Simulation summary

* non-crystalline InGaZnO4, O atom (bonded to 1 In, 1 Ga and 1 Zn; to 1 In, 1 Ga and 2 Zn without the defect; 2.39 Å from the defect) at an O vacancy (charge +2; the missing O was bonded to 3 In and 1 Ga; nearest metals In at 2.2 Å, Ga at 2.2 Å, In at 2.4 Å, In at 2.9 Å and Zn at 3.5 Å): r2SCAN (remark: not checked against measurements; a learned potential made the glass; without the cell's charged background, about 0.2 eV higher per unit of positive charge; with the core hole its sign may differ) O 1s binding energy shift in the initial-state approximation, relative to the O mean in the pristine film 0.02 eV, O 1s binding energy shift without final-state effects, relative to the same atom in the absence of the defect 0.23 eV